First-principles data

HSE06 (partly with r2SCAN force constants) + T-matrix and Boltzmann transport run on zinc-blende Ge0.5Si0.5 in F-43m, phosphorus on the silicon site, ordered approximant, net defect charge +1 e, 1×10²⁶ defects/m³, e-ph scattering omitted (remark: the same calculation in r2SCAN missed its lab check on dopants that give free carriers; the real, disordered material conducts heat much less well) finished: phonon thermal conductivity at 200 K = 181 W m⁻¹ K⁻¹, phonon thermal conductivity at 400 K = 91.3 W m⁻¹ K⁻¹, phonon thermal conductivity at 600 K = 60.5 W m⁻¹ K⁻¹
optB86b-vdW on r2SCAN geometries run on trigonal Nb2N in P-31m, interstitial molybdenum atom (remark: not checked against measurements; a lower, disordered structure isn't counted) finished: dissolution energy of Mo, referenced to bulk Mo = 6.52 eV
HSE06 (partly with r2SCAN force constants) + T-matrix and Boltzmann transport run on wurtzite AlN in P6_3mc, barium on the aluminum site, charge state -1, free-carrier scattering neglected, directionally averaged (remark: the same calculation in r2SCAN missed its lab check on dopants that give free carriers; the defect's scattering is probably a little low; from a small supercell, whose images affect the defect strongly) finished: phonon thermal conductivity at 300 K and a defect density of 1 × 10¹⁷ cm⁻³ = 336 W m⁻¹ K⁻¹, phononic thermal conductivity at 300 K with 1 × 10¹⁸ defects per cubic centimeter = 314 W m⁻¹ K⁻¹, kL (300 K, defect conc. 1e19 cm⁻³) = 237 W m⁻¹ K⁻¹, phonon thermal conductivity at 300 K and a defect density of 1 × 10²⁰ cm⁻³ = 99.8 W m⁻¹ K⁻¹, lattice thermal conductivity at 300 K for a defect concentration of 1 × 10²¹ cm⁻³ = 25.2 W m⁻¹ K⁻¹
optB88-vdW//rev-vdW-DF2 run on the reaction CH3NC(CH3)NC* → CH3CNCH3* + CN* on Al/Ni-terminated NiAl(110) (remark: not checked against measurements) finished: ΔrE for separately adsorbed species = 0.13 eV
r2SCAN+rVV10 run on a-SiO2 (4.1 OH/nm²), band of the scissor of CH2 bonded to C and N (mixed with the antisymmetric deformation of CH3 bonded to N; the higher in wavenumber of 2 such; one mode per cell) at the reacting site before the step O-H* + O-Hf(NEtMe)3* → (O)2Hf(NEtMe)2* + HNEtMe (earlier: Hf(NEtMe)4 binds at O-H and loses NEtMe as HNEtMe), 1.5 nm² supercell (remark: not checked against measurements; one small patch, and a learned potential made the glass) finished: integrated IR absorption intensity per cell, polarised along the surface normal = 0.2 km/mol
LAK run on NiAs-type CuSn (remark: not checked against measurements) finished: G/A (ballistic) across (0001) = 0.778 ×10¹⁵ S/m², G/A (ballistic) across (10-10) = 0.809 ×10¹⁵ S/m², G/A (ballistic) across (11-20) = 0.809 ×10¹⁵ S/m², G/A (ballistic) across (10-11) = 0.783 ×10¹⁵ S/m², mean ballistic G/A, averaged over all planes = 0.784 ×10¹⁵ S/m²
B2GP-PLYP-D3(BJ)//ωB97X-D3(BJ) run on gas-phase dissociative ionization e⁻ + InMe2(NH3) → InMe2⁺ + NH3 + 2 e⁻ (remark: not checked against measurements) finished: thermochemical threshold at 0 K = 6.27 eV
DFT-PBEsol run on Ga at the Σ5 (310)[001] symmetric tilt grain boundary in fcc Ag, one solute atom per 1.07 nm² (remark: only its sign in r2SCAN was checked against measurements) finished: Rice-Wang change in cleavage work per impurity atom (negative when embrittling), impurity left in place on cleavage = 0.07 eV
r2SCAN ΔSCF on r2SCAN+rVV10 geometries run on clean (0001) surface of cobalt, Si atom (in ClSi; bonded to Cl, and to 3 Co of the surface) of reacted Si2Cl6 (split into Cl3Si2 (on Co) and 3 × Cl (on Co)), adsorbate coverage of 1.19 per nm² (remark: its lab check passed, but had no case like this; other products may be lower) finished: binding energy Eb of the silicon 2p3/2 level with respect to the Fermi energy after calibration to one experimental line = 99.87 eV
r2SCAN+rVV10//rev-vdW-DF2 run on AlH3Br on the γ-TiAl(110) surface terminated by Al (remark: the same calculation in rev-vdW-DF2 missed its lab check; a bond is so stretched that an adsorbate may be little more than its pieces; some starts fell apart, so it may be short-lived; the slab's lower magnetic state isn't used) finished: E_form (ref. Al(s), HBr(g), H2(g)) = -2.84 eV
PBE0-D3(BJ)//ωB97X-D3(BJ) run on the gas-phase oxidative addition Pt(CH3)2(CO) + Si2H6 → Pt(SiH3)2(CH3)2(CO) (remark: the same calculation in ωB97M-V missed its lab check on transition metals' reaction enthalpies; a species has a lower, rearranged form; the bond is only partly broken in the product) finished: enthalpy change from reactants to products at 298 K = -111.6 kJ mol⁻¹
TASK on r2SCAN geometries run on GaN (P63mc) with Ge on 2.78% of the N sites (1.2×10²¹ cm⁻³), periodic array of neutral dopants, at the undoped r2SCAN lattice, no spin-orbit coupling (remark: not checked against measurements; the valence band edge is ill-defined) finished: theoretical mean energy of the lowest minority-spin impurity band in the gap (above the valence band edge) = 0.83 eV, theoretical bottom of the lowest minority-spin impurity band in the gap (above the valence band edge) = 0.77 eV, theoretical top of the lowest minority-spin impurity band in the gap (above the valence band edge) = 0.86 eV, occupation of the lowest in-gap minority-spin impurity band = 100 %, share on Ge of the lowest minority-spin impurity band in the gap = 30 %, percentage of the lowest-energy minority-spin dopant-induced gap band residing on atoms next to germanium = 25 %
LAK on r2SCAN geometries run on amorphous InGaZnO4, O atom (bonded to 1 Ga and 3 Zn; 3.16 Å from the defect) at interstitial H (charge -1; as a hydroxyl; nearest metals Zn at 2.5 Å, Zn at 2.6 Å, In at 2.6 Å, In at 2.8 Å and Ga at 2.9 Å) (remark: such values missed their lab check; a learned potential made the glass; metals trap two of the electrons, and in HSE06 such forms are almost never as stable as charge +1; includes a lasting rearrangement of the glass) finished: oxygen-17 quadrupolar coupling C_Q = -2.19 MHz
PBE0-D3(BJ)//ωB97X-D3(BJ) run on gaseous Cr(CO)5, name: pentacarbonylchromium (remark: not checked against measurements; the double hybrid and the other functionals disagree) finished: EA (vertical) = 1.90 eV
RPBE-D3//r2SCAN+rVV10 run on H2O on pristine cubic (bixbyite) Y2O3(111), undissociated, 0.52 molecules/nm² (remark: at best metastable, as a reacted form is lower in r2SCAN+rVV10) finished: Ead (negative values indicate attraction to the surface) = -0.81 eV
DLPNO-CCSD(T)/CBS//B3LYP-D4 plus ωB97M-V/SMD solvation run on rupture of the Si–Cl bond on acid (H3O⁺) hydrolysis of Si(OH)3-Cl in water, 1 M etchant, 3 more waters treated explicitly, associative channel (remark: this method missed its lab check; probably too high, as the hydronium must stay beside the bond) finished: Gibbs free energy of the reactant complex relative to the separated reactants at 25 °C = 33.7 kJ mol⁻¹, Gibbs free energy of the first transition state (Si-O bond formation) relative to the separated reactants at 25 °C = 70.1 kJ mol⁻¹, free energy of the adduct intermediate relative to the isolated reactants at 25 °C = 61.9 kJ mol⁻¹, ΔG‡ of the second TS (Si–Cl scission with H transfer, 25 °C) measured from the separated reactants = 66.7 kJ mol⁻¹, ΔGPC relative to isolated reactants (T = 25 °C) = 32.3 kJ mol⁻¹